Computed values

Calculations on an ordered monolayer of the alkyne C8H6 (R-C≡CH → RCC* + ½ H2, R = phenyl) on unmodified aluminum (111) (3.63 molecules per square nanometre, with 1 in the computational cell) with optB88-vdW on rev-vdW-DF2 geometries (remark: not checked against measurements; noisy by about 0.05 eV) yield a work function Φ of the uncoated substrate of 4.23 eV.
Calculations on an ordered monolayer of the thiol C12H23F3S (R-SH → RS* + ½ H2, R = 12,12,12-trifluorododecyl) on unmodified nickel (111) (3.85 molecules per square nanometre, with 1 in the computational cell) with optB88-vdW on rev-vdW-DF2 geometries (remark: not checked against measurements; noisy by about 0.05 eV) yield a work function Φ of the uncoated substrate of 5.39 eV.
With optB88-vdW on rev-vdW-DF2 geometries, we obtain for an ordered monolayer of the amine C12H27N (R-NH2 → RNH2*, R = dodecyl) on unmodified niobium (110) (4.34 molecules per square nanometre, with 1 in the computational cell) (remark: not checked against measurements; noisy by about 0.05 eV) a work function Φ of the uncoated substrate of 4.71 eV.
With optB88-vdW on rev-vdW-DF2 geometries, we obtain for an ordered monolayer of the sulfonic acid C8H18O3S (R-SO3H → RSO3* + ½ H2, R = octyl) on unmodified silver (111) (4.63 molecules per square nanometre, with 1 in the computational cell) (remark: not checked against measurements; noisy by about 0.05 eV) a work function Φ of the uncoated substrate of 4.80 eV.
Calculations on an ordered monolayer of the amine C8H19N (R-NH2 → RNH2*, R = octyl) on bare CoSi2(111), ending in a Si-Co-Si trilayer (4.1 molecules per square nanometre, with 2 in the computational cell) with r2SCAN+rVV10 on rev-vdW-DF2 geometries (remark: not checked against measurements) yield a work function Φ of the uncoated substrate of 5.34 eV.
With BEEF-vdW on rev-vdW-DF2 geometries, we obtain for an ordered monolayer of the phosphonic acid C18H39O3P (R-PO(OH)2 → RPO3* + H2, R = octadecyl) on bare (110)-oriented NiAl surface (3.46 molecules per square nanometre, with 2 in the computational cell) (remark: not checked against measurements) a work function Φ of the uncoated substrate of 4.90 eV.
With optB88-vdW on rev-vdW-DF2 geometries, we obtain for an ordered monolayer of the alkyne C10H18 (R-C≡CH → RCC* + ½ H2, R = octyl) on unmodified rhodium (111) (4.02 molecules per square nanometre, with 1 in the computational cell) (remark: not checked against measurements; noisy by about 0.05 eV) a work function Φ of the uncoated substrate of 5.45 eV.
With optB88-vdW on rev-vdW-DF2 geometries, we obtain for an ordered monolayer of the phosphonic acid C11H25O4P (R-PO(OH)2 → RPO3H* + ½ H2, R = 11-hydroxyundecyl) on unmodified iridium (111) (4.49 molecules per square nanometre, with 2 in the computational cell) (remark: not checked against measurements; noisy by about 0.05 eV) a work function Φ of the uncoated substrate of 5.77 eV.
With optB88-vdW on rev-vdW-DF2 geometries, we obtain for an ordered monolayer of the carboxylic acid C7H6O2 (R-COOH → RCOO* + ½ H2, R = phenyl) on unmodified platinum (111) (3.75 molecules per square nanometre, with 1 in the computational cell) (remark: not checked against measurements; noisy by about 0.05 eV) a work function Φ of the uncoated substrate of 6.00 eV.
Calculations on an ordered monolayer of the phosphonic acid C12H27O3P (R-PO(OH)2 → RPO3H* + H*, R = dodecyl, H* on a surface anion) on bare (110)-oriented RuO2 surface (2.55 molecules per square nanometre, with 1 in the computational cell) with BEEF-vdW on rev-vdW-DF2 geometries (remark: not checked against measurements; r2SCAN+rVV10's magnetism here may be an artefact) yield a work function Φ of the uncoated substrate of 5.78 eV.
Calculations on an ordered monolayer of the carboxylic acid C7H5F9O2 (R-COOH → RCOO* + ½ H2, R = 1H,1H,2H,2H-perfluorohexyl) on bare Mo(110) (3.58 molecules per nm², 1 per cell) with r2SCAN+rVV10 on rev-vdW-DF2 geometries (remark: not checked against measurements) yield a work function Φ of the uncoated substrate of 4.76 eV.
Calculations on an ordered monolayer of the thiol C10H5F17S (R-SH → RS* + ½ H2, R = 1H,1H,2H,2H-perfluorodecyl) on unmodified rhenium (0001) (2.54 molecules per square nanometre, with 1 in the computational cell) with optB88-vdW on rev-vdW-DF2 geometries (remark: not checked against measurements; noisy by about 0.05 eV) yield a work function Φ of the uncoated substrate of 5.25 eV.
Calculations on an ordered monolayer of the carboxylic acid C19H38O2 (R-COOH → RCOO* + ½ H2, R = octadecyl) on bare (100)-oriented ZrN surface (3.18 molecules per square nanometre, with 1 in the computational cell) with optB88-vdW on rev-vdW-DF2 geometries (remark: not checked against measurements; noisy by about 0.05 eV) yield a work function Φ of the uncoated substrate of 2.70 eV.
With optB88-vdW on rev-vdW-DF2 geometries, we obtain for an ordered monolayer of the carboxylic acid C7H5F9O2 (R-COOH → RCOO* + ½ H2, R = 1H,1H,2H,2H-perfluorohexyl) on bare (100)-oriented TiN surface (2.8 molecules per square nanometre, with 1 in the computational cell) (remark: not checked against measurements; noisy by about 0.05 eV) a work function Φ of the uncoated substrate of 3.20 eV.
Calculations on an ordered monolayer of the carboxylic acid C13H26O2 (R-COOH → RCOO* + ½ H2, R = dodecyl) on bare WC(0001), ending in W (3.9 molecules per square nanometre, with 2 in the computational cell) with optB88-vdW on rev-vdW-DF2 geometries (remark: not checked against measurements; noisy by about 0.05 eV) yield a work function Φ of the uncoated substrate of 5.10 eV.
Calculations on an ordered monolayer of the thiol C10H5F17S (R-SH → RS* + ½ H2, R = 1H,1H,2H,2H-perfluorodecyl) on bare β-Mo2N-type tetragonal W2N(001) (2.73 molecules per square nanometre, with 1 in the computational cell) with r2SCAN+rVV10 on rev-vdW-DF2 geometries (remark: not checked against measurements) yield a work function Φ of the uncoated substrate of 3.91 eV.